First-principles data

With r2SCAN, we obtain for TbMgSn (space group I4/mmm) a C11 of 114 GPa, a C12 of 53.3 GPa, a C13 of 22.0 GPa, a C33 of 135 GPa, a C44 of 32.9 GPa and a C66 of 71.6 GPa.
With r2SCAN+rVV10, we obtain for C₉H₁₂LiNO₃ (space group No. 2) a C45 of -0.8 GPa, a C46 of 0.6 GPa and a C56 of -0.1 GPa.
With r2SCAN, we obtain for AgPd₂F₅ (space group No. 12) (remark: elastically unstable) a C11 of 51.2 GPa, a C12 of 29.5 GPa, a C13 of 49.7 GPa, a C22 of 92.4 GPa, a C23 of 38.9 GPa and a C33 of 78.8 GPa.
Calculations on CuVP2S6 (space group P1) with r2SCAN+rVV10 yield a C45 of 0.1 GPa, a C46 of 0.9 GPa and a C56 of 0.1 GPa.
With r2SCAN, we obtain for BaSc2(P2O7)2 (space group P-1) a C24 of 4.1 GPa, a C25 of 4.1 GPa, a C26 of -15.8 GPa, a C34 of -1.1 GPa, a C35 of 3.7 GPa and a C36 of -3.0 GPa.
Calculations on SrCaPtAu (space group No. 38) with r2SCAN yield a C11 of 85.5 GPa, a C12 of 43.5 GPa, a C13 of 49.7 GPa, a C22 of 72.5 GPa, a C23 of 33.5 GPa and a C33 of 92.9 GPa.
Calculations on NdY₃S₆ (space group No. 11) with r2SCAN yield a C11 of 127 GPa, a C12 of 37.7 GPa, a C13 of 56.0 GPa, a C22 of 134 GPa, a C23 of 50.7 GPa and a C33 of 138 GPa.
Calculations on Hf₂TiNbC₄ (space group No. 10) with r2SCAN yield a C44 of 212 GPa, a C55 of 212 GPa, a C66 of 202 GPa, a C15 of -10.0 GPa, a C25 of 9.6 GPa and a C35 of -0.4 GPa.
With r2SCAN, we obtain for YFeAl (space group Imma) a C11 of 176 GPa, a C12 of 30.2 GPa, a C13 of 39.6 GPa, a C22 of 161 GPa, a C23 of 60.3 GPa and a C33 of 138 GPa.
Calculations on Pr₃Si₂S₈Br (space group No. 15) with r2SCAN yield a C11 of 77.0 GPa, a C12 of 37.7 GPa, a C13 of 30.0 GPa, a C22 of 85.9 GPa, a C23 of 46.4 GPa and a C33 of 87.2 GPa.
Calculations on Hf₂Fe₂Ir₂GaAl (space group No. 115) with r2SCAN yield a C11 of 381 GPa, a C12 of 124 GPa, a C13 of 143 GPa, a C33 of 362 GPa, a C44 of 128 GPa and a C66 of 110 GPa.
Calculations on EuAg₂ (space group No. 74) with r2SCAN yield a C44 of 18.9 GPa, a C55 of 23.9 GPa and a C66 of 16.8 GPa.
With r2SCAN+rVV10, we obtain for telluronevskite (Bi3TeSe2) (space group P-3m1) a C11 of 79.3 GPa, a C12 of 23.5 GPa, a C13 of 23.4 GPa, a C33 of 33.3 GPa, a C44 of 21.2 GPa and a C14 of 11.6 GPa.
Calculations on CrTiSe₄ (space group No. 10) with r2SCAN+rVV10 yield a C46 of -0.4 GPa.
With r2SCAN, we obtain for SrLaAuO₃ (space group No. 63) (remark: elastically unstable) a C44 of -12.2 GPa, a C55 of 31.8 GPa and a C66 of 25.0 GPa.
Calculations on Nb₂AuC (space group No. 194) with r2SCAN yield a C11 of 317 GPa, a C12 of 123 GPa, a C13 of 159 GPa, a C33 of 321 GPa and a C44 of 66.1 GPa.